r2SCAN+U predicts that beta'-Mo9O26 has a bulk modulus of 99 GPa.
r2SCAN meta-GGA gives La8RhAg2 [#12] a bare conduction-electron plasma energy Ep of 2.23 eV, a minimum unscreened plasma energy over polarizations of 1.99 eV, a lowest volume plasmon energy Ep of 11.05 eV, a plasmonic quality factor −ε1/ε2 at 633 nm of 0.52, an absorptance averaged over the solar spectrum in the opaque limit of 35 % and a luminous transmittance of a 10 nm thick film of 24 %.
r2SCAN meta-GGA predicts that Sc2GeAs [Cmcm] has a single-crystal elastic constant C11 of 167 GPa, a single-crystal elastic constant C12 of 44.2 GPa, a single-crystal elastic constant C13 of 76.4 GPa, a single-crystal elastic constant C22 of 189 GPa, a single-crystal elastic constant C23 of 28.9 GPa and a single-crystal elastic constant C33 of 171 GPa.
r2SCAN meta-GGA predicts that YPd2Sn [#225] has a DOS(EF) (with SOC) of 0.46 per eV per atom.